LiBaSr2Sc2GaAs2O5 (space group I-4m2) | r²SCAN, without spin-orbit coupling, averaged at 300 K, over all directions | mean hole mass 0.65 mₑ